SiO2 on 4H-SiC(1-100), Si atom (bonded to 3 C at 1.87 to 1.93 Å and 1 Si at 2.51 Å; 1.9 Å from the defect's centre; 5.4 Å into the 4H-SiC from the interface) at a C vacancy (charge -2; 5.6 Å into the 4H-SiC from the interface) in a stack by r2SCAN ΔSCF on HSE06 geometries (remark: atoms' shifts narrowly missed their lab check; one small model of the interface; the frozen core made Si's shifts 12% too large in test molecules) => Si 2p core-level shift (CLS) referenced to the same atom in the defect-free cell -1.91 eV
hexagonal La2O3 [P-3m1], F_O–Si_La pair, charge +2, on the O site with 6 La at 2.73 Å, atom: Si with 4 O at 1.65 to 1.68 Å, part of the defect by PBEsol ΔSCF on r2SCAN geometries (remark: such values missed their lab check; the frozen core may make Si's shifts 10 to 20% too large) => Si 2p BE shift referenced to the silicon-on-lanthanum defect with charge +1 0.09 eV
HfO2/SiO2/Si0.75Ge0.25(001) (channel strained to Si), Si atom (bonded to 1 O at 1.61 Å, 1 Br at 2.23 Å and 2 Ge at 2.36 to 2.37 Å; bonded to the added Br; 0.4 Å into the Si0.75Ge0.25 from the Si0.75Ge0.25/SiO2 interface at the channel's lower face) at a Si dangling bond (backed by two Ge and one O) with added Br (charge 0; 0.6 Å into the amorphous SiO2 from the Si0.75Ge0.25/SiO2 interface at the channel's lower face) in a stack by PBEsol ΔSCF on HSE06 geometries (remark: atoms' shifts narrowly missed their lab check; one small model of the interface; the alloy is an ordered stand-in; the frozen core made Si's shifts 12% too large in test molecules) => Si 2p core-level shift (CLS) referenced to the same atom in the defect-free cell 0.56 eV, initial-state Si 2p binding energy shift relative to the same atom in the defect-free structure 0.68 eV, final-state contribution to the Si 2p core-level shift relative to the same atom without the defect -0.12 eV
SiO2/Si3N4, Si atom (bonded to 4 N at 1.79 to 1.88 Å and 1 Si at 2.40 Å; bonded to the added Si; 6.2 Å into the amorphous Si3N4 from the other interface) at interstitial Si (charge 0; 6.6 Å into the amorphous Si3N4 from the interface) in a stack by HSE06 ΔSCF (remark: atoms' shifts narrowly missed their lab check; one small model of the interface; includes a wider rearrangement of the stack; a bond of the stack has broken; the frozen core made Si's shifts 12% too large in test molecules) => Si 2p core-level shift (CLS) referenced to the same atom in the defect-free cell -0.78 eV
Si4O5N2/Si(001) interface, Si atom (bonded to 3 O at 1.59 to 1.63 Å and 1 N at 1.72 Å; 3.0 Å from the defect's centre; 0.9 Å into the amorphous Si4O5N2 from the interface) at an N vacancy (charge 0; spin moment 1 μB; 3.0 Å into the amorphous Si4O5N2 from the interface) in a stack by HSE06 ΔSCF (remark: atoms' shifts narrowly missed their lab check; one small model of the interface; the mean of any spin-split line; atoms move off their sites; the frozen core made Si's shifts 12% too large in test molecules; includes this model's interface dipole) => Si 2p CLS vs. the average BE inside defect-free Si 3.13 eV
Si(001)–SiO2 interface model 3, Si atom (bonded to 1 H at 1.48 Å and 3 Si at 2.32 to 2.33 Å; bonded to the added H; 2.0 Å into the Si from the interface) at a Si vacancy with added 2 H (charge 0; 3.4 Å into the Si from the interface) in a stack by PBEsol ΔSCF on HSE06 geometries (remark: atoms' shifts narrowly missed their lab check; one small model of the interface; the frozen core made Si's shifts 12% too large in test molecules) => Si 2p CLS vs. the average BE inside defect-free Si -0.18 eV, ΔE_init(Si 2p) relative to the mean binding energy inside the defect-free Si -0.46 eV, screening contribution to the Si 2p binding-energy shift with respect to the average inside the silicon without the defect 0.28 eV
ZrO2/SiO2 bilayer on (001) silicon, Si atom (bonded to 3 Si at 2.35 to 2.42 Å; 0.0 Å from the defect's centre; 0.4 Å into the Si from the Si/SiO2 interface at the channel's lower face) at a Si dangling bond (backed by three Si) (charge -1; 0.4 Å into the Si from the Si/SiO2 interface at the channel's lower face) in a stack by r2SCAN ΔSCF on HSE06 geometries (remark: atoms' shifts narrowly missed their lab check; one small model of the interface; the frozen core made Si's shifts 12% too large in test molecules) => Si 2p CLS vs. the average BE inside defect-free Si -1.38 eV
alpha-Al2O3 [R-3c], Si_Al–Y_Al pair, charge -1, atom: Si with 3 O at 1.76 Å, part of the defect by r2SCAN ΔSCF (remark: such values missed their lab check; the frozen core may make Si's shifts 10 to 20% too large) => Si 2p BE shift referenced to the silicon-on-aluminum defect with charge +1 -3.90 eV, initial-state contribution to the Si 2p core-level shift relative to substitutional Si on the Al site in charge state +1 -3.82 eV, Si 2p XPS shift due to final-state effects (referenced to silicon substituting for aluminum in the +1 charge state) -0.08 eV
interface model of monoclinic HfO2(001) on a-SiO2, Si atom (bonded to 4 O at 1.58 to 1.79 Å; 2.3 Å from the defect's centre; 6.2 Å into the amorphous SiO2 from the other interface) at an O vacancy (charge +2; 6.2 Å into the amorphous SiO2 from the interface) in a stack by HSE06 ΔSCF (remark: atoms' shifts narrowly missed their lab check; one small model of the interface; includes a wider rearrangement of the stack; not converged with the cell's size; the frozen core made Si's shifts 12% too large in test molecules) => Si 2p core-level shift (CLS) referenced to the same atom in the defect-free cell 1.79 eV
ZB GaAs, Mg_Ga–Si_Ga pair, charge 0, atom: Si with 4 As at 2.35 to 2.40 Å, part of the defect by HSE06 ΔSCF on r2SCAN geometries (remark: such values missed their lab check; one k-point can split like atoms by about 0.3 eV; the frozen core may make Si's shifts 10 to 20% too large) => Si 2p BE shift referenced to the silicon-on-gallium defect with charge +1 -0.27 eV
4H-SiC, Cl_C–Mg_Si pair, 4H polytype, charge -1, on the C site with 4 Si at 1.88 to 1.90 Å and the Si site with 4 C at 1.88 to 1.89 Å, atom: Si with 3 C at 1.85 Å and 3 Si at 2.46 to 2.48 Å, 2.6 Å from the defect by PBEsol ΔSCF on r2SCAN geometries (remark: such values missed their lab check; the frozen core may make Si's shifts 10 to 20% too large) => Si 2p XPS chemical shift vs. the equivalent site in the defect-free crystal -1.27 eV, Si 2p core-level shift with respect to the site-averaged pristine bulk value -1.29 eV
monoclinic ZrO2 [P21/c], Mg_Zr–Si_Zr pair, charge -2, atom: Si with 4 O at 1.64 to 1.73 Å and 1 Mg at 2.87 Å, part of the defect by PBEsol ΔSCF on r2SCAN geometries (remark: such values missed their lab check; the frozen core may make Si's shifts 10 to 20% too large) => Si 2p BE shift referenced to the silicon-on-zirconium defect with charge 0 -0.62 eV
HfO2/Si(001) interface, Si atom (bonded to 1 P at 2.33 Å and 3 Si at 2.37 to 2.42 Å; bonded to the added P; 1.6 Å into the Si from the interface) at a Si dangling bond (backed by two Si and one O) with P in place of the Si (charge 0; 0.4 Å into the Si from the interface) in a stack by r2SCAN ΔSCF on HSE06 geometries (remark: atoms' shifts narrowly missed their lab check; one small model of the interface; the frozen core made Si's shifts 12% too large in test molecules) => Si 2p core-level shift (CLS) referenced to the same atom in the defect-free cell 0.27 eV
orthorhombic Hf0.5Zr0.5O2(100) on amorphous SiO2, Si atom (bonded to 4 O at 1.57 to 1.65 Å; 3.5 Å from the defect's centre; 0.9 Å into the amorphous SiO2 from the interface) at an O vacancy with 2 Al in place of Hf and Zr beside it (charge 0; 1.1 Å into the orthorhombic Hf0.5Zr0.5O2 from the interface) in a stack by r2SCAN ΔSCF on HSE06 geometries (remark: atoms' shifts narrowly missed their lab check; one small model of the interface; the alloy is an ordered stand-in; the frozen core made Si's shifts 12% too large in test molecules) => Si 2p core-level shift (CLS) referenced to the same atom in the defect-free cell 0.28 eV
pseudomorphic Si0.5Ge0.5 on Si(001), Si atom (bonded to 3 Si at 2.35 to 2.48 Å; 2.1 Å from the defect's centre; 2.4 Å into the Si from the interface) at a Si vacancy (charge 0; 3.4 Å into the Si from the interface) in a stack by HSE06 ΔSCF (remark: atoms' shifts narrowly missed their lab check; one small model of the interface; the frozen core made Si's shifts 12% too large in test molecules) => Si 2p core-level shift (CLS) referenced to the same atom in the defect-free cell 0.01 eV
non-crystalline Al2O3 layer over a non-crystalline SiO2 underlayer, Si atom (bonded to 4 O at 1.59 to 1.67 Å; 4.8 Å from the defect's centre; 1.3 Å into the amorphous SiO2 from the interface) at interstitial H (charge +1; 2.3 Å into the amorphous SiO2 from the interface) in a stack by PBEsol ΔSCF on HSE06 geometries (remark: atoms' shifts narrowly missed their lab check; one small model of the interface; includes a wider rearrangement of the stack; the frozen core made Si's shifts 12% too large in test molecules) => Si 2p XPS peak shift toward higher binding energy from the average position inside the amorphous SiO2 before the defect is introduced 0.50 eV, initial-state contribution to the Si 2p core-level shift relative to the mean line position inside defect-free amorphous SiO2 0.60 eV, final-state term in ΔE_B(Si 2p), taking the interior mean of the defect-free amorphous SiO2 as zero -0.10 eV